First-principles data

NbSb2 (C2/m), W_Nb, with 25% tungsten by r2SCAN (remark: doubtful) => density of electronic states g(E) within roughly 0.4 eV on either side of the Fermi level 0.310 states/eV per atom
VWN2 (Pmm2) by AM05 => density of electronic states g(E) within roughly 0.4 eV on either side of the Fermi level 0.433 states/eV per atom
ScTi3N4 (Pm-3m) by PBE => density of electronic states g(E) within roughly 0.4 eV on either side of the Fermi level 0.382 states/eV per atom, ω_max(Γ) of the simulation cell 617.9 cm-1
W3HfS8 (P-6m2), Nb substituting for W (site 2 of 2), 1 in 9 by vdW-DF2 => density of electronic states g(E) within roughly 0.4 eV on either side of the Fermi level 0.204 states/eV per atom
ZrReSi (P31m), Ti_Zr, 1 in every 9 substituted by LAK => density of electronic states g(E) within roughly 0.4 eV on either side of the Fermi level 0.237 states/eV per atom
Hf3Zr (Pmm2), neutral Hf_Zr, supercell size: 32 atoms by PBE => density of electronic states g(E) within roughly 0.4 eV on either side of the Fermi level 0.877 states/eV per atom
BaSrNb2O6 (P4/mmm), N_O (site 3 of 3), with 16.7% nitrogen by PBEsol => density of electronic states g(E) within roughly 0.4 eV on either side of the Fermi level 0.187 states/eV per atom
LaAuAl3 (I4mm), neutral V_Au, supercell size: 25 atoms by PBE+D3 => density of electronic states g(E) within roughly 0.4 eV on either side of the Fermi level 0.352 states/eV per atom
CrNbC2 (R-3m) by PBE => density of electronic states g(E) within roughly 0.4 eV on either side of the Fermi level 0.567 states/eV per atom, spin polarization around the Fermi energy 32.60 %, max. atomic spin moment ms 1.842 μ_B
HfZrTiWSi8 (P2) by LDA => density of electronic states g(E) within roughly 0.4 eV on either side of the Fermi level 0.309 states/eV per atom
Co3Pt5GeSi7 (Pm), Al substituting for Si (site 5 of 7), 7.14% Al by TPSS => density of electronic states g(E) within roughly 0.4 eV on either side of the Fermi level 0.243 states/eV per atom
6R-TaS2 (R3m), P_S (site 4 of 4), 1 in every 16 substituted by optB88-vdW => density of electronic states g(E) within roughly 0.4 eV on either side of the Fermi level 0.514 states/eV per atom
Ge3C (P-4m2) by PBE => density of electronic states g(E) within roughly 0.4 eV on either side of the Fermi level 0.134 states/eV per atom
ThIr3B2 (P6/mmm), Ru substituting for Ir, 1 in 18 by r2SCAN => density of electronic states g(E) within roughly 0.4 eV on either side of the Fermi level 0.380 states/eV per atom
Ti3Ni3CdSi2 (Amm2) by PBEsol => density of electronic states g(E) within roughly 0.4 eV on either side of the Fermi level 0.667 states/eV per atom
CuNiS2 (P3m1), Pt_Ni (site 3 of 3), 1 in every 9 substituted by PBEsol => density of electronic states g(E) within roughly 0.4 eV on either side of the Fermi level 0.495 states/eV per atom
V2CoNiSi2 (P-4m2) by PBE (remark: doubtful) => density of electronic states g(E) within roughly 0.4 eV on either side of the Fermi level 0.727 states/eV per atom, spin polarization around the Fermi energy 37.52 %
NbSSe (P-6m2), neutral V_Nb (next to 6 Se), supercell size: 24 atoms by vdW-DF-cx => density of electronic states g(E) within roughly 0.4 eV on either side of the Fermi level 0.576 states/eV per atom
TaNb2MoAs8 (Cm), Al_As (next to 3 Nb and 2 Ta), with 12.5% aluminum by SCAN => density of electronic states g(E) within roughly 0.4 eV on either side of the Fermi level 0.337 states/eV per atom
fcc Ag, neutral C_i, supercell size: 27 atoms by r2SCAN+D4 (remark: doubtful: the k-mesh, or the interpolation on it, may be too coarse) => density of electronic states g(E) within roughly 0.4 eV on either side of the Fermi level 0.304 states/eV per atom
1T-NiTe2 (P-3m1) by LDA (VWN) => density of electronic states g(E) within roughly 0.4 eV on either side of the Fermi level 0.521 states/eV per atom
Hf3Ti2N5 (Immm), C_N (site 3 of 3), with 20% carbon by PBE => density of electronic states g(E) within roughly 0.4 eV on either side of the Fermi level 0.349 states/eV per atom
CuZnSTe (R3m), Sb_Zn, with 25% antimony by PBEsol => density of electronic states g(E) within roughly 0.4 eV on either side of the Fermi level 0.404 states/eV per atom
Nb2WMo3S6Se6 (P-62m) by GFN1-xTB (tight binding) (remark: doubtful: it relaxed to a cell whose proportions differ from the given one's by over 8%) => density of electronic states g(E) within roughly 0.4 eV on either side of the Fermi level 0.482 states/eV per atom, ω_max(Γ) of the simulation cell 366.6 cm-1, energy of mixing ΔE_mix (reference states: WMoS2Se2 and NbMoS2Se2, both in space group P-6m2) -2.929 meV/atom